Task: estimate the DFT-PBEsol result for B substituting for C in C (Fd-3m) (1 in 54).
Answer: substitution energy E_sub 1.27 eV

Q: What does DFT (LDA) give for a 2D form of monoclinic Sb4S3SeTe2 (Pm) (1 layer) (remark: doubtful: it includes the strain energy of another functional's geometry)?
A: The formation energy is -0.15 eV per atom.

Task: estimate the DFT-PBEsol result for the (110) surface plane of tetragonal Zr5Te4 (I4/m) (22.8 Å film).
Answer: workfunction 3.65 eV

Q: What does hybrid DFT (HSE06) give for the (11-20) surface plane of trigonal InGaPSb (P3m1) (8.4 Å film)?
A: The theoretical band gap Eg is 1.72 eV.